First-principles data

[r2SCAN+rVV10] Tb₂SmK₃Te₆ [C2/m, #12]: formation energy = -1.67 eV per atom
[r²SCAN] SrZnIn [P-6m2]: formation energy = -0.43 eV per atom
[r2SCAN+U+rVV10] VNaK₃Br₆ [R3̄m, #166]: formation energy = -1.69 eV per atom
[r2SCAN+rVV10] YSrBa₂Se₄ [P2/m, #10]: formation energy = -2.28 eV per atom
[r²SCAN] niobium dioxyfluoride (NbO₂F) [Amm2, #38]: formation energy = -2.99 eV per atom
[r2SCAN+U] CoLuRbO₃ [Cmcm, #63]: formation energy = -2.36 eV per atom
[r2SCAN+rVV10] CoThI [P-3m1]: formation energy = -0.73 eV per atom
[r2SCAN+rVV10] Sn₅AgSb₄ [I4/mmm, #139]: formation energy = 0.06 eV per atom
[r²SCAN] MoSrON₂ [P1, #1]: formation energy = -1.48 eV per atom
[r²SCAN] YBi2F11 [Ibam]: formation energy = -2.80 eV per atom
[r2SCAN+rVV10] Na2CeNpSe4 [P2/m]: formation energy = -1.84 eV per atom
[r²SCAN] Sc2Ni2Si3 [Cmcm]: formation energy = -0.83 eV per atom
[r2SCAN+rVV10] Tl2AgBr2Cl2 [Pmm2]: formation energy = -0.79 eV per atom
[r2SCAN+rVV10] LaTlFr₂I₆ [Fm3̄m, #225]: formation energy = -1.51 eV per atom
[r²SCAN] Au₄Ni₂La₃ [C2/m, #12]: formation energy = -0.66 eV per atom
[r²SCAN] Ga₂Ta₅Sb [Fmmm, #69]: formation energy = -0.27 eV per atom
[r²SCAN] Fe₄YSb₁₂ [Im3̄, #204]: formation energy = -0.08 eV per atom
[r²SCAN] Ni3PtGe2 [P4mm]: formation energy = -0.30 eV per atom
[r2SCAN+U] Fe9(PO4)8 [P-1]: formation energy = -2.12 eV per atom
[r²SCAN] RuAcNaH₆ [P3m1, #156]: formation energy = -0.51 eV per atom
[r²SCAN] MnIr5 [P2/m]: formation energy = -0.16 eV per atom
[r²SCAN] ZnCaAsF [P4/nmm, #129]: formation energy = -2.07 eV per atom
[r²SCAN] Au₂Ag₃Ca₃ [P6̄2m, #189]: formation energy = -0.52 eV per atom
[r²SCAN] Sn₄In₃ [I4/mmm, #139]: formation energy = 0.14 eV per atom